Computed values

Formula, System, Method, Remark, Result
"free-standing ZrO2 slab (parent phase: antipolar orthorhombic Pbca, orientation: (100), cation layers: 6)", "indexed on a 10.1 × 5.3 × 5.1 Å cell, with 1 × (O added as a peroxide) on each face per 27 Å² cell", HSE06 on r2SCAN+rVV10 geometries, not checked against measurements; the bare film is only metastable, "energy change from the bare film (per O added as a peroxide, taking up O2, negative if favorable) 0.268 eV; change in ionisation energy from the bare film (from the bulk band edge, mean of both faces) 0.05 eV"
polar o-phase (Pca21) HfO2 (011) film with 8 layers of metal ions and vacuum on both sides, "polar axis c, with 4 H2O taken up on each face per 37 Å² cell", LDA on r2SCAN+rVV10 geometries, the same calculation in r2SCAN+rVV10 missed its lab check; includes the effect of the field from its faces' net charge; the bare film is only metastable, "energy change from the bare film (per H2O taken up, negative if favorable) -1.632 eV"
polar o-phase (Pca21) Hf0.5Zr0.5O2 (101) film with 8 layers of metal ions and vacuum on both sides, "polar axis c, Hf and Zr in alternate planes, with 1 × (O²⁻ added on the positive face and O²⁻ taken off on the negative face) per 37 Å² cell", r2SCAN+rVV10, not checked against measurements; includes the effect of the field from its faces' net charge; the bare film is only metastable; it may have no barrier to the lower form; only metastable, "energy change from the bare film (per pair of charges put on the faces, negative if favorable) 0.504 eV"